Calculated properties

When Ti on Hf's site in HfO2 in Pca21 (net spin 0 μB at charge 0 and 1 μB at charge -1) is calculated with DD-r2SCAN + one-dimensional multiphonon theory with HSE06 coupling (remark: depends on where the coupling is taken; such values missed their lab check badly, and real capture can be far faster), the direct MPE electron capture cross section at 300 K (initial charge 0) is 3.7e-20 cm².
When N substituting for O (N_{O}) in β-Ga2O3 in C2/m, monoclinic (3-fold Ga-coordinated O site, mean distance 1.91 Å, total magnetic moment 1 μB for q = +4 and 0 μB for q = +3) is calculated with DD-r2SCAN + one-dimensional multiphonon theory with HSE06 coupling (remark: it has rearranged away from the named sites; the same atoms are lower as another defect; one charge is never the lowest (negative U); the spin is unsure; other routes probably dominate; depends on where the coupling is taken; such values missed their lab check badly, and real capture can be far faster), the direct MPE electron capture cross section at 300 K (initial charge +4) is 2.2e-23 cm².
When Os substituting for Si (Os_{Si}) in beta-Si3N4 in P6_3/m, hexagonal (total spin moment of 1 μB in the -1 charge state and 0 μB in the -2 charge state, with a metastable structure in the -1 charge state) is calculated with DD-r2SCAN + one-dimensional multiphonon theory with HSE06 coupling (remark: one charge is never the lowest (negative U); the spin is unsure; from an extrapolated curve; other routes probably dominate; such values missed their lab check badly, and real capture can be far faster), the direct multiphonon-emission cross section for valence-band hole capture at 300 K, q = -2 is 7.9e-20 cm².
When Cu in an interstitial position (Cu_{i}) in diamond cubic Si (spin magnetic moments of 0 and 1 μB in charge states +1 and 0, respectively) is calculated with DD-r2SCAN + one-dimensional multiphonon theory with HSE06 coupling (remark: from an extrapolated curve; other routes probably dominate; such values missed their lab check badly, and real capture can be far faster), the direct MPE electron capture cross section at 300 K (initial charge +1) is 3.8e-17 cm².
When the Li–vacancy complex (Li_{Zn}–v_{In}) in InGaZnO4 in P2/m, monoclinic (ordered-cation cell, In site, coordination number 6 (O), d_avg = 2.19 Å, M = 3 μB (q = +1), M = 2 μB (q = 0)) is calculated with HSE06 + one-dimensional multiphonon theory (remark: the same atoms are lower as another defect; from an extrapolated curve; other routes probably dominate; such values missed their lab check badly, and real capture can be far faster), the direct MPE electron capture cross section at 300 K (initial charge +1) is 3.9e-20 cm², the direct MPE electron capture cross section at 150 K (initial charge +1) is 3.2e-21 cm², the direct MPE electron capture cross section at 450 K (initial charge +1) is 2.4e-19 cm², the C_n (300 K, direct multiphonon capture, defect charge q = +1 before capture) is 9.1e-13 cm³/s and the thermal activation energy of σ_n near 300 K, electron capture at q = +1 is 0.12 eV.
When a vacancy of Zn in wurtzite ZnO in P63mc (net spin 1 μB at charge -1 and 0 μB at charge -2) is calculated with HSE06 + one-dimensional multiphonon theory (remark: the carrier changes its orbital on the way; from an extrapolated curve; near or past the s-wave limit, so it only shows fast capture; depends on where the coupling is taken; such values missed their lab check badly, and real capture can be far faster), the direct multiphonon-emission cross section for valence-band hole capture at 300 K, q = -2 is 6.1e-14 cm², the direct multiphonon-emission cross section for valence-band hole capture at 150 K, q = -2 is 6.4e-14 cm², the direct multiphonon-emission cross section for valence-band hole capture at 450 K, q = -2 is 7.4e-14 cm², the nonradiative hole capture coefficient at 300 K, direct multiphonon emission, for a centre initially in charge state -2 is 5.4e-07 cm³/s and the apparent activation energy E_σ for hole capture at charge -2, from the cross-section near 300 K is 0.01 eV.
We ran HISS + one-dimensional multiphonon theory with HSE06 coupling on Be substituting for C (Be_{C}) in 4H-SiC (at the k site of the C sublattice, magnetization 0 μB (charge state +2) and 1 μB (charge state +1), metastable geometry in charge state +1) (remark: it has rearranged away from the named sites; one charge is never the lowest (negative U); such values missed their lab check badly, and real capture can be far faster) and found that its direct multiphonon-emission cross section for valence-band hole capture at 300 K, q = +1 is 4.5e-23 cm².
We ran HSE06 + one-dimensional multiphonon theory on F substituting for N (F_{N}) in wurtzite GaN (spin magnetic moments of 0 and 1 μB in charge states +2 and +1, respectively) (remark: one charge is never the lowest (negative U); one vibration describes it poorly; from an extrapolated curve; near or past the s-wave limit, so it only shows fast capture; such values missed their lab check badly, and real capture can be far faster) and found that its direct MPE electron capture cross section at 300 K (initial charge +2) is 3.3e-13 cm², its direct MPE electron capture cross section at 150 K (initial charge +2) is 1.4e-13 cm², its direct MPE electron capture cross section at 450 K (initial charge +2) is 4.6e-13 cm², its C_n (300 K, direct multiphonon capture, defect charge q = +2 before capture) is 8.7e-06 cm³/s and its thermal activation energy of σ_n near 300 K, electron capture at q = +2 is 0.03 eV.
When Zn in an interstitial position (Zn_{i}) in α-Ge (spin magnetic moments of 0 and 1 μB in charge states +2 and +1, respectively) is calculated with DD-r2SCAN + one-dimensional multiphonon theory with HSE06 coupling (remark: other routes probably dominate; such values missed their lab check badly, and real capture can be far faster), the direct multiphonon-emission cross section for valence-band hole capture at 300 K, q = +1 is 7.6e-21 cm².
When As substituting for Si (As_{Si}) in α-quartz SiO2 (spin magnetic moments of 0 and 1 μB in charge states +1 and 0, respectively) is calculated with HSE06 + one-dimensional multiphonon theory (remark: one charge is never the lowest (negative U); such values missed their lab check badly, and real capture can be far faster), the direct multiphonon-emission cross section for valence-band hole capture at 300 K, q = 0 is 2.4e-20 cm², the direct multiphonon-emission cross section for valence-band hole capture at 150 K, q = 0 is 9.3e-21 cm², the direct multiphonon-emission cross section for valence-band hole capture at 450 K, q = 0 is 7e-20 cm², the nonradiative hole capture coefficient at 300 K, direct multiphonon emission, for a centre initially in charge state 0 is 1.4e-13 cm³/s and the apparent activation energy E_σ for hole capture at charge 0, from the cross-section near 300 K is 0.06 eV.
When Ga substituting for P (Ga_{P}) in zinc-blende InP in F-43m, cubic (spin magnetic moments of 2 and 1 μB in charge states 0 and -1, respectively) is calculated with r2SCAN + one-dimensional multiphonon theory with HSE06 coupling (remark: the spin is unsure; from an extrapolated curve; other routes probably dominate; such values missed their lab check badly, and real capture can be far faster), the direct multiphonon-emission cross section for valence-band hole capture at 300 K, q = -1 is 2.5e-16 cm².